Calculated properties

compound  symmetry  functional  volume [Å³/atom]
Hg1 La3 O2  Immm, No. 71  r²SCAN  23.4